We ran DFT (PBEsol) on NbTaCd2O7 in Cm (remark: doubtful) and found that its directionally averaged hole effective mass (harmonic mean) is 1.656 m₀.